DFT (PBEsol) gives a Cu substitutional on Rh (Cu_{Rh}) (site 2 of 5) in CrFeRh14 (P4/mmm, tetragonal) (sublattice concentration 1/28) a substitution energy of 0.0 eV. MS0 gives a W substitutional on Mo (W_{Mo}) (next to 2 Mo, 5 Se and 1 Te) in Mo2Se3Te (Pm, monoclinic) (sublattice concentration 1/8) (remark: doubtful: it includes the strain energy of another functional's geometry) a substitution energy of 0.4 eV. DFT (PBEsol) gives Te substituting for P (site 3 of 4) in In5AlP4As2 (Pm) (1 in 16) (remark: doubtful) a substitution energy of 0.6 eV. HSE06 hybrid DFT predicts that an Au substitutional on Pd (Au_{Pd}) (site 3 of 4) in Nb2PtPd9 (P4/mmm, tetragonal) (sublattice concentration 1/18) (remark: doubtful: it includes the strain energy of another functional's geometry) has a substitution energy of 1.0 eV. PET-MAD-S 1.6 (machine-learned potential) gives a Ga substitutional on Au (Ga_{Au}) (next to 10 Au and 2 Sc) in ScAu5 (P-62m, hexagonal) (sublattice concentration 1/30) a substitution energy of -0.3 eV. DFT (PBEsol) gives C substituting for Zn in ZnTe (P6422) (1 in 12) a substitution energy of 5.2 eV. HSE06 hybrid DFT predicts that a S substitutional on O (S_{O}) (site 1 of 3) in Ba5Ta4O15 (P-3m1, trigonal) (sublattice concentration 1/15) (remark: doubtful: it includes the strain energy of another functional's geometry) has a substitution energy of 3.7 eV. DFT (PBEsol) gives C substituting for O (5-fold site) in Ca2SnO4 (Pbam) (1 in 32) a substitution energy of 8.9 eV. PET-OMat-S (machine-learned potential) predicts that a Cu substitutional on Al (Cu_{Al}) in Fe2Al3Si (Fd-3m, cubic) (sublattice concentration 1/12) has a substitution energy of 0.6 eV. HSE06 hybrid DFT gives Si substituting for In in Pd2ZnIn (P4/mmm) (1 in 8) a substitution energy of 0.4 eV. HSE06 hybrid DFT gives a Ga substitutional on In (Ga_{In}) in Mg6LaIn2 (P4/mmm, tetragonal) (sublattice concentration 1/8) (remark: doubtful: it includes the strain energy of another functional's geometry) a substitution energy of -0.2 eV. DFT (PBEsol) predicts that an As substitutional on S (As_{S}) (site 1 of 3) in HfSnS3Se (P-1, triclinic) (sublattice concentration 1/12) (remark: doubtful: it includes the strain energy of another functional's geometry) has a substitution energy of 1.8 eV. vdW-DF3-opt2 predicts that a Re substitutional on Ge (Re_{Ge}) in A15 Mo3Ge (sublattice concentration 1/8) (remark: doubtful: it includes the strain energy of another functional's geometry) has a substitution energy of 1.3 eV. r²SCAN+rVV10 gives a C substitutional on N (C_{N}) (site 2 of 2) in CoSb2-type IrN2 (sublattice concentration 1/24) (remark: doubtful: it includes the strain energy of another functional's geometry) a substitution energy of 1.0 eV. DFT (PBEsol) gives an As substitutional on Zn (As_{Zn}) in Ag2ZnSiO4 (Pc, monoclinic) (sublattice concentration 1/4) a substitution energy of 2.2 eV. r²SCAN+rVV10 gives Pb substituting for Sn in Cu2ZnSnS4 (Pmn21) (1 in 4) (remark: doubtful: it includes the strain energy of another functional's geometry) a substitution energy of 0.9 eV. BEEF-vdW predicts that a Re substitutional on Zn (Re_{Zn}) in ilmenite-type ZnSnO3 (R-3, rhombohedral) (sublattice concentration 1/8) (remark: doubtful: it includes the strain energy of another functional's geometry) has a substitution energy of 3.1 eV. HSE06 hybrid DFT gives a Sc substitutional on Pb (Sc_{Pb}) in alpha-PbO2 (sublattice concentration 1/8) (remark: doubtful: it includes the strain energy of another functional's geometry) a substitution energy of -5.6 eV. PET-OMat-S (machine-learned potential) predicts that a Ta substitutional on Ti (Ta_{Ti}) in Ti8Co2PdSb4 (C2, monoclinic) (sublattice concentration 1/16) has a substitution energy of 0.7 eV. PET-MAD-S 1.6 (machine-learned potential) gives Sb substituting for Sn in BaGaSnH (P3m1) (1 in 9) a substitution energy of -0.4 eV. r²SCAN+SOC predicts that a Ga substitutional on Si (Ga_{Si}) in FeAl6Si2 (P-62m, hexagonal) (sublattice concentration 1/6) has a substitution energy of 0.0 eV. rev-vdW-DF2 gives a Re substitutional on Mn (Re_{Mn}) in MnZnGa2 (P4/mmm, tetragonal) (sublattice concentration 1/8) (remark: doubtful: it includes the strain energy of another functional's geometry) a substitution energy of 1.1 eV. SOGGA gives a Nb substitutional on Mo (Nb_{Mo}) (site 2 of 4) in TaMo15 (Pm-3m, cubic) (sublattice concentration 1/30) (remark: doubtful: it includes the strain energy of another functional's geometry) a substitution energy of -0.4 eV. PET-OMAD-S (machine-learned potential) gives Pd substituting for Au (site 1 of 2) in AuCuSn2 (P-1) (1 in 6) a substitution energy of -0.7 eV. HSE06 hybrid DFT predicts that a Pt substitutional on Pd (Pt_{Pd}) (next to 4 Au and 8 Pd) in Pd5Au2Cu (I4/mmm, tetragonal) (sublattice concentration 1/20) has a substitution energy of 0.1 eV. HSE06+D3(BJ) gives a N substitutional on O (N_{O}) (1-fold site) in BaH5O3Br (P4/nmm, tetragonal) (sublattice concentration 1/12) (remark: doubtful: it includes the strain energy of another functional's geometry) a substitution energy of 4.9 eV. DFT (PBEsol) predicts that an Au substitutional on Cd (Au_{Cd}) (site 2 of 3) in ScCd3InO6 (R3m, rhombohedral) (sublattice concentration 1/12) (remark: doubtful: the cell isn't fully relaxed) has a substitution energy of 3.4 eV. MACE-MPA-0 (machine-learned potential) gives a Si substitutional on Ga (Si_{Ga}) (site 2 of 3) in Ga3AlBAs5 (Cm, monoclinic) (sublattice concentration 1/15) a substitution energy of 0.6 eV. vdW-DF2 predicts that an Au substitutional on Pd (Au_{Pd}) in B2 PdCu (Pm-3m, cubic) (sublattice concentration 1/16) has a substitution energy of -0.1 eV. r2SCAN meta-GGA predicts that an Al substitutional on Cu (Al_{Cu}) in Ba2CuO3 (Immm, orthorhombic) (sublattice concentration 1/5) has a substitution energy of -3.9 eV. r²SCAN+rVV10 predicts that a Pb substitutional on Sc (Pb_{Sc}) in Li2YScSe4 (P2/m, monoclinic) (sublattice concentration 1/4) has a substitution energy of 4.6 eV. r2SCAN meta-GGA predicts that an O substitutional on N (O_{N}) in V4CP2N (P-3m1, trigonal) (sublattice concentration 1/4) has a substitution energy of -0.9 eV.